Calculated properties

Formula	System	Method	Remark	Result
*SiCl2 → *SiCl + *Cl on Mo(110) predosed with silicon to 14.3 atoms nm⁻²	supercell area of 1.12 nm²	optB88-vdW//rev-vdW-DF2	the same calculation in rev-vdW-DF2 missed its lab check on clean surfaces' barriers; the surface itself rearranges; the layer rearranges into a higher form than its reference, and a lower one may exist	energy barrier for the surface reaction from the adsorbed initial state 0.76 eV
Ta(CH3CH(CH2)CH3)F4* → TaF4* + CH3CH(CH2)CH3* on the Al-terminated Al3Ta(110) surface	-	RPBE//rev-vdW-DF2	the barrier may be too low, as DFT didn't follow the whole path	energy barrier for the surface reaction from the adsorbed initial state 0.44 eV
the reaction Ir(CH3C(O)CC(CH3)O)(acac)2* → Ir(acac)2* + CH3C(O)CC(CH3)O* on Ir(211)	acac: acetylacetonate	r2SCAN+rVV10//rev-vdW-DF2	the same calculation in rev-vdW-DF2 missed its lab check; the barrier may be too low, as DFT didn't follow the whole path	energy barrier for the surface reaction from the adsorbed initial state 0.32 eV
AlHI2(ads) → AlI2(ads) + H(ads) on Al3Sc(111) with mixed Al/Sc termination	-	optB88-vdW//rev-vdW-DF2	the same calculation in rev-vdW-DF2 missed its lab check	energy barrier for the surface reaction from the adsorbed initial state 0.32 eV; energy of the activated complex relative to the reactant in the gas phase -1.91 eV
surface decomposition of Rh(CH2CHCH2)* to Rh* + CH2CHCH2* over Rh(111)	-	rev-vdW-DF2	this method missed its lab check	energy barrier for the surface reaction from the adsorbed initial state 0.38 eV
reaction Cu(dmap)2* → Cu(CH3N(CH3)CH2CH(CH2)O)(dmap)* + H* on Al-terminated θ-CuAl2(001) precovered with 21.9 Cu per nm²	1.83 nm² cell, dmap: 1-dimethylamino-2-propoxide	RPBE//rev-vdW-DF2	the surface itself rearranges; a bond is so stretched that an adsorbate may be little more than its pieces; the layer has a lower arrangement that the search missed; the barrier may be far too high, as the path may not begin at the reactant's lowest pose; the layer rearranges into a lower form than its reference; the layer is metastable	energy barrier for the surface reaction from the adsorbed initial state 1.90 eV
the reaction CH3N(C)CH2CH2N(C)CH2* → CH3N(C)CH2CH2NC* + CH2* on Al/Co-terminated CoAl(110)	-	r2SCAN+rVV10//rev-vdW-DF2	the same calculation in rev-vdW-DF2 missed its lab check; the energy of spin polarization is rev-vdW-DF2's; the slab's lower magnetic state isn't used	energy barrier for the surface reaction from the adsorbed initial state 0.89 eV
dissociation of adsorbed Al(N(CH3)2)(Cp) into adsorbed Al(Cp) and N(CH3)2 fragments on the Al/Ni-terminated NiAl(110) surface	-	r2SCAN+rVV10//rev-vdW-DF2	the same calculation in rev-vdW-DF2 missed its lab check	energy barrier for the surface reaction from the adsorbed initial state 0.74 eV
CHCHCHCHC* → CHCHCHC* + CH* on Si-terminated C54-TiSi2(111)	-	optB88-vdW//rev-vdW-DF2	the same calculation in rev-vdW-DF2 missed its lab check; the surface itself rearranges	energy barrier for the surface reaction from the adsorbed initial state 1.34 eV
elementary step CH2CHCH* → CH2CHC* + H* on the Si-terminated (011) surface of PtSi (axes b < a < c)	-	RPBE//rev-vdW-DF2	-	energy barrier for the surface reaction from the adsorbed initial state 2.38 eV
SiHCl2(ads) → SiCl2(ads) + H(ads) on the W(110) surface	-	rev-vdW-DF2	this method missed its lab check; further bonds break past the saddle	energy barrier for the surface reaction from the adsorbed initial state 0.12 eV
SiH3(a) → SiH2(a) + H(a) on the Si-terminated (111) face of CoSi2	-	RPBE//rev-vdW-DF2	-	energy barrier for the surface reaction from the adsorbed initial state 0.31 eV